Computed values

## a-GaZnO (Ga:Zn = 2:1), Ga atom (bonded to 4 O; 3.48 Å from the defect) at an O vacancy (charge +2; the missing O was bonded to 3 Ga; nearest metals Ga at 2.0 Å, Ga at 2.2 Å, Ga at 2.4 Å, Zn at 3.1 Å and Ga at 3.1 Å)
r²SCAN results
remark: such values missed their lab check; a learned potential made the glass
⁷¹Ga quadrupole coupling constant (C_Q): 16.8 MHz
EFG asymmetry parameter η: 0.41

## the reaction RhCp(CO)2(g) + 5 (CH3)2NNH2(g) → Rh(s) + 5 CH3NCH2(g) + 5 HCN(g) + 2 CO(g) + 15/2 H2(g)
r2SCAN+rVV10//rev-vdW-DF2 results
remark: this method missed its lab check, putting depositions too far uphill
electronic energy change of the reaction, ΔE: 11.32 eV
ΔG at 200 °C with each gas at 1 bar: -0.40 eV
ΔG at 300 °C with each gas at 1 bar: -2.35 eV
ΔG at 400 °C with each gas at 1 bar: -4.33 eV

## monoclinic HfO₂, Taᵢ center, total spin moment of 0 μB in the +5 charge state and 1 μB in the +4 charge state
r²SCAN results
remark: the same atoms are lower as another defect; an unsure charge correction; such energies were too low in their lab check
photon energy of vertical emission on electron capture at charge +5, if radiative: 2.19 eV
vertical excitation energy from the defect level to the CBM, initial charge state +4: 3.95 eV

## wurtzite CoO(0001) with 5.7 bridging OH per nm² (a model of native cobalt oxide), MoO2Cl2 adsorbed, 1.40 nm² surface unit cell
transition-state theory on r2SCAN+rVV10 results
remark: not checked against measurements; includes a rearrangement of the surface
molecular desorption activation energy from the local Arrhenius slope at 250 °C: 2.98 eV
log₁₀ of the Arrhenius prefactor for desorption of the intact molecule, in s⁻¹, at 250 °C: 17.6
log10 of the rate constant for non-dissociative desorption in s⁻¹ at 150 °C: -17.9
log10 of the rate constant for non-dissociative desorption in s⁻¹ at 250 °C: -11.1
log10 of the rate constant for non-dissociative desorption in s⁻¹ at 350 °C: -6.5
log10 of the rate constant for non-dissociative desorption in s⁻¹ at 450 °C: -3.2